{"compound": "Ga3In3NPSb4", "space_group": "Pmm2", "method": "PET-OMat-S (machine-learned potential)", "remark": "doubtful: the cell and its end members may not have kept one structure", "energy of mixing from In6NPSb4 and Ga6NPSb4 in the Pmm2 structure [meV/atom]": 28.51}